ordered ZnS$_{0.5}$Se$_{0.5}$ (P-4m2), -3% equibiaxial strain in (001), other strain components zero | r²SCAN+rVV10 | theoretical band gap 2.36 eV
ordered Cd$_{0.5}$Zn$_{0.5}$S (P-4m2), biaxially strained by -1.2% in the (001) plane | PBE+D3(BJ) | theoretical band gap 1.60 eV
BeZnSe2 (R3m), +1.5% biaxial strain in the (0001) plane, other dimensions held | r²SCAN | theoretical band gap 2.89 eV
Ba (Im-3m), +2.4% [111] uniaxial strain, lateral dimensions fixed | optB86b-vdW | theoretical band gap 0.00 eV; vs measured: unstrained Ba (bcc, Im-3m): band gap 0 eV (a metal, no gap)